compound, space group, system, method, remark, result
Sr3LaPt8, R3m, -, DFT-r2SCAN, "metallic, and in good metals electrons carry most of the heat", B/G ratio 2.51; longitudinal acoustic velocity 3.90 km s⁻¹; shear sound velocity 1.99 km s⁻¹; mean sound velocity v_m 2.23 km s⁻¹; Debye temperature (Θ_D) 245 K; minimum lattice thermal conductivity 0.60 W/(m·K)
intermetallic CoZnGa4, "Ibam, no. 72", -, DFT-r2SCAN, -, volume 17 Å³ per atom
calcium iron indium oxide (CaFeInO4), "Cmcm, no. 63", -, r2SCAN+U, -, electron effective mass along the a axis 0.49 m0; m_e* along b 0.50 m0; electron effective mass along [001] 0.50 m0
cesium nickel sulfide (Cs2Ni3S4), "Fmmm, no. 69", -, r2SCAN shifted to the HSE06 gap, -, refractive index along the a axis at 589 nm 2.61; refractive index along the b axis at 589 nm 2.59; refractive index along the c axis at 589 nm 2.39
SrGa2AlGe, Imm2, -, DFT-r2SCAN, -, reflectivity at 450 nm 62 %; reflectivity at 550 nm 62 %; reflectivity at 633 nm 61 %; reflectivity at 650 nm 61 %
intermetallic Ir2Ga5, "C2/c, no. 15", 193Ir Mössbauer spectrum, DFT-r2SCAN, -, isomer shift (IS) at the Ir site relative to Ir metal -0.06 mm/s
barium yttrium indium oxide (BaYInO4), "P21/c, no. 14", -, DFT-r2SCAN, -, shear modulus μ 53.9 GPa; Young modulus 142 GPa; Poisson ratio 0.31; mass per unit volume 6.26 g cm⁻³; B 125 GPa; A_U 0.32
intermetallic Sc4Ga3Al, "Pmm2, no. 25", -, DFT-r2SCAN, -, Al 3p orbital occupancy per atom 2.5; centroid of the occupied Al 3p PDOS (E_F = 0) -2.15 eV